DFT results

| Crystal | Space group | Case | Method | Remark | Result |
|---|---|---|---|---|---|
| anatase TiO2 | I41/amd | Fe on Ti's site, charge +2, spin 2, about Cs symmetry, nucleus: Ti with 6 O at 1.89 to 2.03 Å, 3.02 Å from the atom with the most spin | r2SCAN on HSE06 geometries | a lower, rearranged state exists | spin-up minus spin-down electron count in the atom's Voronoi cell 0.005 electrons |
| diamond cubic Si | - | Nb$_{\mathrm{Si}}$, charge 0, spin 1/2, about D2d symmetry, nucleus: Si with 4 Si at 2.35 to 2.36 Å, 4.5 Å from the atom with the most spin, mean of 4 alike | DD-PBE0 on HSE06 geometries | - | spin-up minus spin-down electron count in the atom's Voronoi cell 0.003 electrons |
| α-quartz SiO$_2$ | P3$_2$21 | nearest-neighbor Ge$_{\mathrm{Si}}$–P$_{\mathrm{Si}}$ pair, charge 0, spin 1/2, about C1 symmetry, nucleus: Si with 4 O at 1.60 to 1.62 Å, 3.15 Å from the atom with the most spin | HSE06 | this charge is never the stable one | spin-up minus spin-down electron count in the atom's Voronoi cell 0.005 electrons; s-orbital spin population in the atom's PAW sphere 0.002 electrons; net p-electron spin within the atom's projector augmented-wave sphere 0.002 electrons; d contribution to the site's PAW-sphere spin magnetisation 0.001 electrons |
| 4H-SiC | - | nearest-neighbor C$_{\mathrm{i}}$–H$_{\mathrm{i}}$ pair, 4H polytype, charge 0, spin 1/2, about Cs symmetry, nucleus: Si with 4 C at 1.77 to 1.89 Å, 1.77 Å from the atom with the most spin | r2SCAN on HSE06 geometries | - | spin-up minus spin-down electron count in the atom's Voronoi cell 0.005 electrons |
| monoclinic HfO2 | P21/c | Mn on Hf's site, charge 0, spin 3/2, about C1 symmetry, nucleus: Hf with 7 O at 2.05 to 2.27 Å, 3.29 Å from the atom with the most spin | PBEsol on HSE06 geometries | - | spin-up minus spin-down electron count in the atom's Voronoi cell 0.006 electrons |
| cubic diamond (C) | - | F$_{\mathrm{C}}$, charge -1, spin 1, about C3v symmetry, nucleus: C with 4 C at 1.54 to 1.56 Å, 2.56 Å from the atom with the most spin, mean of 6 alike | r2SCAN on HSE06 geometries | - | spin-up minus spin-down electron count in the atom's Voronoi cell 0.007 electrons |
| zinc-blende Si$_{0.5}$Ge$_{0.5}$ | F$\bar{4}$3m | Cu$_{\mathrm{Si}}$, an ordered alloy, charge 0, spin 1/2, about Cs symmetry, nucleus: Cu with 4 Ge at 2.33 to 2.39 Å, part of the defect, 2.39 Å from the atom with the most spin | PBEsol on HSE06 geometries | not the lowest state that a search found; not HSE06's ground state; probably depends on the cell's size; a mean over unlike nuclei or directions; sensitive to the k-mesh | spin-up minus spin-down electron count in the atom's Voronoi cell 0.131 electrons |
| β-Si3N4 | P63/m | interstitial Ta, charge +3, spin 1, about S6 symmetry, nucleus: Ta with 6 N at 2.34 Å, part of the defect and with the most spin | DD-PBE0 on HSE06 geometries | - | spin-up minus spin-down electron count in the atom's Voronoi cell 1.551 electrons |